LAK ΔSCF on r2SCAN geometries run on amorphous In-Zn mixed oxide with a molar In-to-Zn ratio of 1:1, O atom (neighbours Zn at 1.85 Å (which has 3 O), Zn at 2.01 Å (4 O), Zn at 2.07 Å (4 O), In at 2.09 Å (5 O); 3.67 Å from the defect) at an O vacancy (charge +2; the missing O was bonded to 1 In and 2 Zn; nearest metals Zn at 2.0 Å, In at 2.1 Å, Zn at 2.4 Å, Zn at 3.4 Å and Zn at 3.4 Å) (remark: not checked against measurements; a learned potential made the glass; includes a lasting rearrangement of the glass; without the cell's charged background, about 0.2 eV higher per unit of positive charge) finished: O 1s core-level binding energy shift relative to the O average in the defect-free film = 0.64 eV
PBEsol ΔSCF on r2SCAN geometries run on monoclinic ZrO2 [P21/c], pair made of Mg substituting for Zr and Mg substituting for Zr, charge -2, atom: O with 1 O at 1.49 Å, 1 Mg at 2.04 Å and 1 Zr at 2.23 Å, 2.0 Å from the defect (remark: such values missed their lab check) finished: ΔE_B(O 1s) relative to the same site in the perfect lattice = 1.73 eV, O 1s XPS chemical shift vs. the mean of all oxygen sites in the defect-free crystal = 1.51 eV
PBEsol ΔSCF on HSE06 geometries run on non-crystalline Al2O3 layer over a non-crystalline InGaZnO4 underlayer, O atom (bonded to 1 H at 0.96 Å, 1 Zn at 1.96 Å and 2 In at 2.20 to 2.36 Å; bonded to the added H; 3.1 Å into the amorphous InGaZnO4 from the interface) at an O vacancy with added H (charge +3; 2.1 Å into the amorphous InGaZnO4 from the interface) in a stack (remark: atoms' shifts narrowly missed their lab check; one small model of the interface; includes a wider rearrangement of the stack; an unsure alignment; atoms move off their sites; the passivant doesn't stay bonded at the defect) finished: ΔBE(O 1s) vs. the interior mean of defect-free amorphous InGaZnO4 = 2.33 eV, initial-state term of the O 1s XPS chemical shift, measured from the mean peak position within the amorphous InGaZnO4 layer of the model without the defect = 1.49 eV, total minus initial-state O 1s BE shift, both measured from the mean line inside the amorphous InGaZnO4 with the defect absent = 0.84 eV
RPBE ΔSCF on r2SCAN+rVV10 geometries run on adsorbate-free W (110) facet, O atom (bonded to H and C, and to W of the surface) of intact adsorbed CF3COOH, adsorbate coverage of 0.88 per nm² (remark: not checked against measurements) finished: O 1s CLS with the bare substrate's work function added, vs. gaseous CF3COOH (O site bonded to H and C) = -2.98 eV
r2SCAN ΔSCF on r2SCAN+rVV10 geometries run on adsorbate-free Co (0001) facet, O atom (in OH; bonded to H, and to 3 Co of the surface) of the adsorbed product of the step H2O → OH* + H* (H2O dissociates at a bond to H), adsorbate coverage of 1.19 per nm² (remark: not checked against measurements; the product may have lower forms) finished: work-function-corrected O 1s binding energy shift vs. O with 2 bonded H neighbours in H2O vapour (Φ of the adsorbate-free surface added) = -3.37 eV, O 1s binding-energy shift excluding final-state relaxation, with the pre-adsorption surface work function added (reference: O bonded to 2 H in gas-phase H2O) = 1.55 eV, final-state (FS) term of the O 1s CLS (ref. O bound to 2 H in H2O gas, adsorbate-free surface WF added) = -4.92 eV
HSE06 ΔSCF run on SiO2 on polar GaN surfaces, O atom (bonded to 3 Ga at 1.96 to 2.03 Å; 0.1 Å from the defect's centre; 1.3 Å into the GaN from the interface at the Ga face (0001) of GaN) at an N vacancy (charge +1; 1.3 Å into the GaN from the interface at the Ga face (0001) of GaN) in a stack (remark: atoms' shifts narrowly missed their lab check; one small model of the interface; atoms move off their sites) finished: XPS binding-energy shift of O 1s from the same atom's defect-free value = 1.77 eV
LAK ΔSCF on r2SCAN geometries run on amorphous Ga-Zn mixed oxide with a molar Ga-to-Zn ratio of 5:1, O atom (neighbours Ga at 1.81 Å (which has 4 O), Ga at 1.88 Å (4 O), Ga at 1.88 Å (5 O)), defect-free, melt-quenched sample 5 (remark: not checked against measurements; a learned potential made the glass) finished: O 1s core-level binding energy shift relative to the O average in the defect-free film = 0.16 eV
LAK ΔSCF on r2SCAN geometries run on amorphous In-Ga-Zn-O (In:Ga:Zn = 3:2:1), O atom (neighbours Ga at 1.86 Å (which has 4 O), Ga at 1.93 Å (5 O), In at 2.28 Å (6 O), In at 2.37 Å (6 O)), defect-free, melt-quenched sample 8 (remark: not checked against measurements; a learned potential made the glass) finished: O 1s core-level binding energy shift relative to the O average in the defect-free film = 0.43 eV
HSE06 ΔSCF run on SiO2 on the (001) surface of Si0.5Ge0.5 constrained in plane to the silicon lattice, O atom (bonded to 2 Si at 1.64 to 1.65 Å with an angle of 134°; 2.5 Å from the defect's centre; 2.1 Å into the amorphous SiO2 from the interface) at an O vacancy (charge 0; 0.7 Å into the amorphous SiO2 from the interface) in a stack (remark: atoms' shifts narrowly missed their lab check; one small model of the interface; the alloy is an ordered stand-in) finished: XPS binding-energy shift of O 1s from the same atom's defect-free value = -0.40 eV
HSE06 ΔSCF on r2SCAN+rVV10 geometries run on (0001) face of beta-Si3N4 bearing 6.0 NH2 and 6.0 NH species per square nanometre, O atom (in C3NiO3; bonded to C; one of 3 alike) of the adsorbed product of the step Ni(CO)4 → Ni(CO)3* + CO, adsorbate coverage of 0.67 per nm² (remark: not checked against measurements; the product may have lower forms; less sure, as electrons probably drifted into a level that the hole pulls down) finished: O 1s core-electron binding energy shift (ΔCEBE) relative to O bound to C in an isolated Ni(CO)4 molecule = -2.69 eV
r2SCAN ΔSCF run on amorphous In-Ga-Zn-O (In:Ga:Zn = 2:1:1), O atom (of those within 4 Å) whose 1s level changes most at interstitial H (charge -1) (remark: not checked against measurements; a learned potential made the glass; without the cell's charged background, about 0.2 eV higher per unit of positive charge; some sites aren't minima in HSE06; some sites include a lasting rearrangement of the glass; most sites probably have a lower form) finished: ΔE_B(O 1s) relative to the O average in the defect-free film (mean of 32 sites) = -0.38 eV, lowest of 32 site-resolved oxygen 1s binding-energy shifts, with the oxygen mean in the defect-free film taken as zero = -0.96 eV, maximum ΔE_B(O 1s) over 32 sites, referenced to the mean for O in the defect-free film = 0.53 eV, ΔE_B(O 1s) averaged over the 6 sites with a first coordination shell of 2 In and 1 Zn, measured from the mean O value in the film without defects = -0.72 eV
HSE06 ΔSCF on r2SCAN geometries run on amorphous In-Ga-Zn-O (In:Ga:Zn = 1:2:1), O atom (neighbours Ga at 1.85 Å (which has 4 O), Ga at 1.94 Å (5 O), In at 2.20 Å (6 O)), defect-free, melt-quenched sample 6 (remark: not checked against measurements; a learned potential made the glass) finished: O 1s core-level binding energy shift relative to the O average in the defect-free film = -0.26 eV
PBEsol ΔSCF on HSE06 geometries run on SiO2/4H-SiC stack with (0001) and (000-1) interfaces, O atom (bonded to 1 Si at 1.60 Å and 1 Sb at 2.01 Å with an angle of 112°; bonded to the added Sb; 2.9 Å into the amorphous SiO2 from the interface at the Si face (0001) of 4H-SiC) at a Si dangling bond (backed by three O) with Sb in place of the Si (charge 0; 4.8 Å into the amorphous SiO2 from the interface at the Si face (0001) of 4H-SiC) in a stack (remark: atoms' shifts narrowly missed their lab check; one small model of the interface) finished: ΔBE(O 1s) vs. the interior mean of defect-free amorphous SiO2 = -1.19 eV, initial-state term of the O 1s XPS chemical shift, measured from the mean peak position within the amorphous SiO2 layer of the model without the defect = -0.34 eV, total minus initial-state O 1s BE shift, both measured from the mean line inside the amorphous SiO2 with the defect absent = -0.85 eV
PBEsol ΔSCF on r2SCAN+rVV10 geometries run on clean InAs(110) surface, O atom (in CH3O; bonded to C, and to In of the surface) of the adsorbed product of the step MeOH → OMe* + H* (MeOH dissociates at a bond to H), adsorbate coverage of 0.64 per nm² (remark: not checked against measurements; the product may have lower forms) finished: O 1s CLS (ref. O bonded to H and C in MeOH gas) = -4.58 eV
r2SCAN ΔSCF on r2SCAN+rVV10 geometries run on Ru(0001) fully covered with fcc-site H, O atom (bonded to C and Si; one of 3 alike) of intact adsorbed (3-aminopropyl)triethoxysilane, adsorbate coverage of 0.63 per nm² (remark: not checked against measurements; at best metastable, as a reacted form is lower; the hole is probably overscreened in this small cell) finished: core-level O 1s binding-energy shift (relative to O bonded to C and Si in gaseous APTES, after adding the adsorbate-free surface's work function) = 0.34 eV, final-state (screening) part of the O 1s shift (relative to O bonded to C and Si in gaseous APTES, after adding the adsorbate-free surface's work function) = -0.74 eV
LAK ΔSCF on r2SCAN geometries run on amorphous In-Zn mixed oxide with a molar In-to-Zn ratio of 5:1, O atom (neighbours Zn at 2.00 Å (which has 4 O), In at 2.14 Å (5 O), In at 2.19 Å (5 O), In at 2.23 Å (7 O)), defect-free, melt-quenched sample 3 (remark: not checked against measurements; a learned potential made the glass) finished: O 1s core-level binding energy shift relative to the O average in the defect-free film = -0.12 eV
r2SCAN ΔSCF on HSE06 geometries run on amorphous SiO2 with a monoclinic HfO2(001) overlayer, O atom (bonded to 4 Hf at 2.07 to 2.35 Å; 2.6 Å from the defect's centre; 2.4 Å into the monoclinic HfO2 from the interface) at an O vacancy (charge +2; 3.5 Å into the monoclinic HfO2 from the interface) in a stack (remark: atoms' shifts narrowly missed their lab check; one small model of the interface; atoms move off their sites; the defect has rebonded away from its first site) finished: XPS binding-energy shift of O 1s from the same atom's defect-free value = 0.70 eV
LAK ΔSCF on r2SCAN geometries run on amorphous In-Ga-Zn oxide (In:Ga:Zn = 3:1:1), O atom (neighbours In at 2.07 Å (which has 5 O), In at 2.10 Å (6 O), In at 2.10 Å (5 O)), defect-free, quenched sample 5 (remark: not checked against measurements; a learned potential made the glass) finished: O 1s core-level binding energy shift relative to the O average in the defect-free film = -0.62 eV
HSE06 ΔSCF run on amorphous InGaZnO4 capped with amorphous SiO2 (model no. 2), O atom (bonded to 1 Si at 1.58 Å and 1 In at 2.05 Å with an angle of 130°; 2.7 Å from the defect's centre; 1.7 Å into the amorphous SiO2 from the interface) at an O vacancy with added 2 F (charge 0; at the interface) in a stack (remark: atoms' shifts narrowly missed their lab check; one small model of the interface) finished: XPS binding-energy shift of O 1s from the same atom's defect-free value = -0.18 eV
HSE06 ΔSCF run on amorphous Al2O3 film on a β-Ga2O3(-201) substrate, O atom (bonded to 3 Al at 1.76 to 1.84 Å; 2.4 Å from the defect's centre; 1.0 Å into the amorphous Al2O3 from the interface) at an O vacancy (charge 0; 1.9 Å into the amorphous Al2O3 from the interface) in a stack (remark: atoms' shifts narrowly missed their lab check; one small model of the interface; the glass has partly ordered) finished: XPS binding-energy shift of O 1s from the same atom's defect-free value = -0.09 eV
LAK ΔSCF on r2SCAN geometries run on amorphous InGaZnO4 of low density (5.24 g/cm³), O atom (neighbours Ga at 1.86 Å (which has 3 O), Zn at 1.99 Å (4 O), In at 2.09 Å (5 O); 2.78 Å from the defect) at an O vacancy (charge 0; the missing O was bonded to 2 Ga and 1 Zn; nearest metals Ga at 1.3 Å, Ga at 1.5 Å, Zn at 3.1 Å, Ga at 3.9 Å and In at 3.9 Å) (remark: not checked against measurements; a learned potential made the glass) finished: O 1s core-level binding energy shift relative to the O average in the defect-free film = -0.48 eV
r2SCAN ΔSCF run on amorphous Ga-Zn mixed oxide with a molar Ga-to-Zn ratio of 1:5, O atom (neighbours Zn at 1.97 Å (which has 3 O), Zn at 1.98 Å (4 O), Zn at 1.98 Å (3 O), Zn at 1.98 Å (4 O); 2.65 Å from the defect) at an O vacancy (charge 0; the missing O was bonded to 4 Zn; nearest metals Zn at 1.5 Å, Zn at 1.8 Å, Zn at 1.9 Å, Zn at 2.5 Å and Zn at 3.3 Å) (remark: not checked against measurements; a learned potential made the glass) finished: O 1s core-level binding energy shift relative to the O average in the defect-free film = -0.15 eV
PBEsol ΔSCF on r2SCAN+rVV10 geometries run on adsorbate-free Cu (111) facet, O atom (bonded to C and Si, and to Cu of the surface) of intact adsorbed SiPh(OMe)3, adsorbate coverage of 0.67 per nm² (remark: not checked against measurements) finished: core-level O 1s binding-energy shift (relative to O bonded to C and Si in gaseous SiPh(OMe)3, after adding the adsorbate-free surface's work function) = -0.21 eV
LAK ΔSCF on r2SCAN geometries run on amorphous In-Ga-Zn-O (In:Ga:Zn = 2:3:1), O atom (neighbours Ga at 1.84 Å (which has 4 O), Ga at 1.86 Å (4 O), Ga at 2.00 Å (4 O); 3.69 Å from the defect) at interstitial H (charge -1; as H on metal; nearest metals Ga at 1.7 Å, Zn at 1.8 Å, Ga at 2.7 Å, Ga at 3.1 Å and In at 3.2 Å) (remark: not checked against measurements; a learned potential made the glass; usually not the lowest form at this charge; without the cell's charged background, about 0.2 eV higher per unit of positive charge) finished: O 1s core-level binding energy shift relative to the O average in the defect-free film = 0.56 eV
HSE06 ΔSCF on r2SCAN geometries run on amorphous In-Ga mixed oxide with a molar In-to-Ga ratio of 1:5, O atom (of a hydroxyl; neighbours Ga at 1.86 Å (which has 4 O), In at 2.11 Å (6 O); H at 1.001 Å; 1.0 Å from the defect) at interstitial H (charge -1; as a hydroxyl; nearest metals Ga at 2.2 Å, Ga at 2.3 Å, In at 2.7 Å, Ga at 3.3 Å and Ga at 3.6 Å) (remark: a learned potential made the glass; the structure isn't a minimum in HSE06; it may ionize in a larger cell; metals trap two of the electrons, and in HSE06 such forms are almost never as stable as charge +1; without the cell's charged background, about 0.2 eV higher per unit of positive charge) finished: O 1s core-level binding energy shift relative to the O average in the defect-free film = 0.39 eV
HSE06 ΔSCF on r2SCAN geometries run on amorphous Ga-Zn mixed oxide with a molar Ga-to-Zn ratio of 1:2, O atom (neighbours Zn at 1.95 Å (which has 4 O), Zn at 1.98 Å (3 O), Ga at 2.00 Å (4 O), Zn at 2.10 Å (4 O); 2.28 Å from the defect) at an O vacancy (charge 0; the missing O was bonded to 2 Ga and 2 Zn; nearest metals Ga at 1.5 Å, Zn at 1.5 Å, Ga at 1.9 Å, Zn at 2.9 Å and Ga at 3.5 Å) (remark: not checked against measurements; a learned potential made the glass) finished: O 1s core-level binding energy shift relative to the O average in the defect-free film = -0.52 eV
r2SCAN ΔSCF on r2SCAN+rVV10 geometries run on adsorbate-free Al (111) facet, O atom (in CO; bonded to C) of the adsorbed product of the step Ni(CO)4 → Ni(CO)3* + CO*, adsorbate coverage of 0.91 per nm² (remark: not checked against measurements; the product may have lower forms) finished: O 1s BE shift (after adding the work function of the surface without adsorbates, reference: O attached to C in Ni(CO)4 vapor) = -3.68 eV, O 1s BE shift, initial-state part (adsorbate-free surface WF added, reference: O bonded to C in gas-phase Ni(CO)4) = -0.12 eV, O 1s BE shift due to final-state effects, referenced to O bound to C in Ni(CO)4 vapor (WF of the adsorbate-free surface added to the BE) = -3.56 eV
r2SCAN ΔSCF on HSE06 geometries run on GeO2 on (001) germanium, O atom (bonded to 2 Ge at 1.76 to 1.77 Å with an angle of 154°; 1.8 Å from the defect's centre; 0.5 Å into the Ge from the interface) at a Ge dangling bond (backed by two Ge and one O) (charge 0; spin moment 1 μB; 0.8 Å into the Ge from the interface) in a stack (remark: atoms' shifts narrowly missed their lab check; one small model of the interface; the mean of any spin-split line) finished: XPS binding-energy shift of O 1s from the same atom's defect-free value = -0.08 eV
r2SCAN ΔSCF run on amorphous In-Ga-Zn oxide (In:Ga:Zn = 1:1:2), O atom (neighbours Zn at 1.91 Å (which has 3 O), Ga at 1.92 Å (4 O), In at 2.22 Å (6 O), Zn at 2.30 Å (3 O); 2.72 Å from the defect) at an O vacancy holding one H (charge -1; as H on metal; the missing O was bonded to 1 In and 3 Zn; nearest metals Zn at 1.7 Å, In at 1.8 Å, Zn at 2.2 Å, Zn at 2.5 Å and Zn at 3.5 Å) (remark: not checked against measurements; a learned potential made the glass; it may ionize in a larger cell; metals trap two of the electrons, and in HSE06 such forms are almost never as stable as charge +1; without the cell's charged background, about 0.2 eV higher per unit of positive charge) finished: O 1s core-level binding energy shift relative to the O average in the defect-free film = 0.29 eV
HSE06 ΔSCF run on non-crystalline HfO2 layer over a non-crystalline InGaZnO4 underlayer, O atom (bonded to 3 Hf at 2.06 to 2.24 Å; 1.9 Å into the amorphous HfO2 from the interface) in a stack (remark: atoms' shifts narrowly missed their lab check; one small model of the interface) finished: core-level shift (CLS) of O 1s from its mean binding energy at interior sites of the amorphous HfO2 = 0.32 eV
LAK ΔSCF on r2SCAN geometries run on amorphous Ga-Zn mixed oxide with a molar Ga-to-Zn ratio of 1:1, O atom (of a hydroxyl; neighbours Ga at 1.88 Å (which has 5 O), Zn at 2.02 Å (4 O); H at 0.994 Å; 0.99 Å from the defect) at interstitial H (charge +1; as a hydroxyl; nearest metals Zn at 2.2 Å, Ga at 2.3 Å, Zn at 2.4 Å, Zn at 2.6 Å and Ga at 2.6 Å) (remark: a learned potential made the glass; without the cell's charged background, about 0.2 eV higher per unit of positive charge) finished: O 1s core-level binding energy shift relative to the O average in the defect-free film = 0.90 eV
LAK ΔSCF on r2SCAN geometries run on amorphous In-Ga oxide (In:Ga = 1:2), O atom (of a hydroxyl; neighbours Ga at 1.96 Å (which has 5 O), In at 2.17 Å (4 O); H at 0.978 Å; 0.98 Å from the defect) at interstitial H (charge -1; as a hydroxyl; nearest metals Ga at 2.4 Å, In at 2.8 Å, Ga at 2.9 Å, Ga at 3.1 Å and Ga at 3.4 Å) (remark: a learned potential made the glass; metals trap two of the electrons, and in HSE06 such forms are almost never as stable as charge +1; without the cell's charged background, about 0.2 eV higher per unit of positive charge) finished: O 1s core-level binding energy shift relative to the O average in the defect-free film = 0.89 eV